First-principles data

compound, symmetry, system, theory, ΔH_f [eV/atom]
SnO2, -, 2D form, MACE-MPA-0+D3(BJ) (machine-learned potential), -1.69
TiSn3Te8, "R-3m, rhombohedral", -, SevenNet-0 (machine-learned potential), -0.33
NiZn4, "Im-3m, cubic", -, PET-OMat-S (machine-learned potential), -0.06
Ca3Hf3Pb2C2, P-4m2, -, DFT (PBEsol), -0.28